First-principles data

At the r2SCAN level, the (310) face of Hf$_5$BN$_4$ in I4/m, #87 shows a γ$_{surf}$ of 1.72 J m-2.
At the r2SCAN+rVV10 level, Sn (110) (I4$_1$/amd)/BaNb$_7$O$_9$ (001) (P4/mmm), fit 2 shows an interface separation energy of 0.967 J m-2, a d$_{min}$ (film–substrate) of 2.80 angstrom and a work function of Sn minus that of BaNb$_7$O$_9$ of 1.46 eV.
At the HSE06 + SOC level, InP0.5625Sb0.4375/InP0.4375Sb0.5625 on InP0.5625Sb0.4375(110) shows a conduction band step from InP$_{0.5625}$Sb$_{0.4375}$ to InP$_{0.4375}$Sb$_{0.5625}$ of 0.0771 eV, a valence band step from InP$_{0.4375}$Sb$_{0.5625}$ to InP$_{0.5625}$Sb$_{0.4375}$ of -0.168 eV, a calculated E$_g$(InP$_{0.5625}$Sb$_{0.4375}$) of 0.494 eV and a calculated E$_g$(InP$_{0.4375}$Sb$_{0.5625}$) of 0.403 eV.
At the r2SCAN with HSE06 band edges level, the interface between Ni$_3$Sr and amorphous HfO$_2$ (remark: a learned potential made the glass; doubtful) shows a Schottky barrier to the valence band of 4.50 eV.
According to r2SCAN+rVV10, P63/mmc TaS2(0001) on C2/m Zn2V2O7(110) (remark: this method failed a lab check: work of separation) has an interface separation energy of 0.305 J m-2.
At the HSE06 + SOC level, the GaN–In$_x$Ga$_{1-x}$N (x = 0.125) heterointerface (substrate: GaN(10$\bar{1}$0)) shows a conduction band step from GaN to In$_{0.125}$Ga$_{0.875}$N of -0.308 eV, a calculated E$_g$(GaN) of 3.22 eV and a calculated E$_g$(In$_{0.125}$Ga$_{0.875}$N) of 2.77 eV.
At the r2SCAN+rVV10 level, Fm-3m SrSe(100) on R-3m CuCrO2(11-20) shows an interface separation energy of 0.925 J m-2, a d$_{min}$ (film–substrate) of 2.56 angstrom and an interface dipole potential of -0.638 eV.
At the r2SCAN+rVV10 level, P-3m1 HfS2(0001) on P-3m1 CaZn2As2(0001) shows an interface separation energy of 0.389 J m-2, a d$_{min}$ (film–substrate) of 2.58 angstrom and an interface dipole potential of 0.689 eV.
According to r2SCAN+rVV10 with HSE06 band edges, Pm-3m ScAl3(111) on Fm-3m ThO2(111), fit 2 (remark: this method failed a lab check: a barrier's change between two metals on one substrate) has a Schottky barrier to the conduction band of 1.97 eV and a Schottky barrier to the valence band of 4.06 eV.
According to r2SCAN+rVV10 with HSE06 band edges, Fm-3m Pd(111) on C2/c Nb2O5(100) (remark: this method failed a lab check: a barrier's change between two metals on one substrate) has a Schottky barrier to the conduction band of 0.464 eV and a Schottky barrier to the valence band of 3.64 eV.
According to r2SCAN+rVV10, an Al (110) contact to ML Bi$_2$Se$_3$ (remark: the sheet didn't stay whole) has an ideal work of separation (unrelaxed) of 1.63 J m-2, an interlayer distance of 2.19 angstrom, a contact work function of 4.13 eV and a vacuum level change (sheet-covered minus bare surface) of 0.646 eV.
At the r2SCAN+rVV10 level, Fm-3m Ag(111) on F-43m ZnS(110), fit 3 shows a d$_{min}$ (film–substrate) of 2.51 angstrom and an interface dipole potential of -0.422 eV.
At the r2SCAN+rVV10 level, NdZn (110) (Pm$\bar{3}$m)/ScGe (111) (Cmcm) shows an interface separation energy of 1.97 J m-2, a d$_{min}$ (film–substrate) of 2.53 angstrom and a work function of NdZn minus that of ScGe of -0.837 eV.
At the r2SCAN+rVV10 level, YH$_2$ (111) (Fm$\bar{3}$m)/CdTe (111)B (F$\bar{4}$3m), fit 2 shows a d$_{min}$ (film–substrate) of 2.65 angstrom and an interface dipole potential of -1.94 eV.
At the HSE06 + SOC level, GaAs0.75P0.25/In0.625Al0.125Ga0.25P on GaAs(001) shows a conduction band step from GaAs$_{0.75}$P$_{0.25}$ to In$_{0.625}$Al$_{0.125}$Ga$_{0.25}$P of -0.00656 eV, a valence band step from In$_{0.625}$Al$_{0.125}$Ga$_{0.25}$P to GaAs$_{0.75}$P$_{0.25}$ of 0.417 eV, a calculated E$_g$(GaAs$_{0.75}$P$_{0.25}$) of 1.51 eV and a calculated E$_g$(In$_{0.625}$Al$_{0.125}$Ga$_{0.25}$P) of 1.92 eV.
According to r2SCAN+rVV10, Im-3m Ta(100) on P4/nmm LaOCl(001), fit 2 has a d$_{min}$ (film–substrate) of 2.56 angstrom and an interface dipole potential of 0.740 eV.
According to r2SCAN+rVV10, a Mo$_x$W$_{1-x}$S$_2$ (x = 0.5)/ZrSe$_2$ heterobilayer has an E$_b$ of 15.6 meV/Å^2, an interlayer distance of 3.40 angstrom and an interface dipole energy of -0.0354 eV.
According to r2SCAN+rVV10, P42/mnm CrO2(100) on R-3m Sb(0001) has an interface separation energy of 1.01 J m-2, a d$_{min}$ (film–substrate) of 1.97 angstrom and a work function of CrO$_2$ minus that of Sb of 2.05 eV.
At the r2SCAN+rVV10 with HSE06 band edges level, HfZrO$_4$ (001) (P$\bar{1}$) [baddeleyite (001)] covered by MgB$_2$ (0001) (P6/mmm) (remark: this method failed a lab check: a barrier's change between two metals on one substrate) shows a Schottky barrier to the conduction band of 1.74 eV and a Schottky barrier to the valence band of 3.63 eV.
At the r2SCAN level, the interface between LuV and amorphous ZrO$_2$ (remark: a learned potential made the glass) shows a vacuum WF of the gate electrode with the dielectric removed of 3.22 eV and a work of separation W$_{sep}$ without relaxation of 4.14 J m-2.
At the r2SCAN+rVV10 with HSE06 band edges level, the Ca$_2$Ta$_2$O$_7$ (110) (Fd$\bar{3}$m)/CdS (110) (F$\bar{4}$3m) heterointerface shows a valence band step from CdS to Ca$_2$Ta$_2$O$_7$ of 0.333 eV and a conduction band step from CdS to Ca$_2$Ta$_2$O$_7$ of 1.93 eV.
According to r2SCAN+rVV10 with HSE06 band edges, a GaS/MoTe$_2$ heterobilayer (remark: this method failed a lab check: barrier for holes) has a valence band step from GaS to MoTe$_2$ of 1.75 eV.
According to r2SCAN+rVV10, F-43m GaP(100) on Pnma CuSbS2(001) has an interface separation energy of 0.659 J m-2, a d$_{min}$ (film–substrate) of 2.31 angstrom and an interface dipole potential of 0.367 eV.
At the r2SCAN+rVV10 level, MgAl$_2$C$_2$ (0001) (P$\bar{3}$m1)/RbLaSe$_2$ (0001) (R$\bar{3}$m) shows an interface separation energy of 0.167 J m-2, a d$_{min}$ (film–substrate) of 3.68 angstrom and an interface dipole potential of 0.298 eV.
According to r2SCAN+rVV10 with HSE06 band edges, Pnnm RuAs2(001) on P63/mmc LiO(0001) has a valence band step from LiO to RuAs$_2$ of 0.569 eV and a conduction band step from LiO to RuAs$_2$ of -2.79 eV.
At the r2SCAN+rVV10 with HSE06 band edges level, the MgIn$_2$S$_4$ (100) (Fd$\bar{3}$m)/WO$_3$ (001) (P4/nmm) heterointerface shows a valence band step from WO$_3$ to MgIn$_2$S$_4$ of 1.27 eV and a conduction band step from WO$_3$ to MgIn$_2$S$_4$ of 2.33 eV.
According to r2SCAN+rVV10, a Sc (10$\bar{1}$0) contact to ML MoSSe (Se side down) (remark: the sheet didn't stay whole) has an ideal work of separation (unrelaxed) of 4.05 J m-2, an interlayer distance of 1.77 angstrom, a contact work function of 3.67 eV and a vacuum level change (sheet-covered minus bare surface) of 1.75 eV.
According to r2SCAN with HSE06 band edges, the ZnTe (110)–NiSi interface (remark: this method failed a lab check: a barrier's change between two contacts on one III–V crystal; this method failed a lab check: a barrier's change between two nitrides or other such compounds on Si or Ge) has a Schottky barrier to the conduction band of 1.06 eV and a Schottky barrier to the valence band of 0.902 eV.
According to r2SCAN+rVV10 with HSE06 band edges, NaScO$_2$ (10$\bar{1}$4) (R$\bar{3}$m) covered by Cr$_2$AlC (0001) (P6$_3$/mmc), fit 2 (remark: this method failed a lab check: a barrier's change between two metals on one substrate) has a Schottky barrier to the conduction band of 1.66 eV and a Schottky barrier to the valence band of 4.13 eV.
According to r2SCAN+rVV10, Sc$_3$InN (100) (Pm$\bar{3}$m)/SiO$_2$ (01$\bar{1}$1) (P3$_2$21) has a d$_{min}$ (film–substrate) of 2.06 angstrom.
According to r2SCAN, Li$_2$ScZn$_4$ in I4/mmm, #139 has a volume of 15.3 Å³ per atom.
According to r2SCAN+rVV10, CuS (0001) (P6$_3$/mmc)/C (0001) (P6$_3$/mmc) has a d$_{min}$ (film–substrate) of 3.06 angstrom.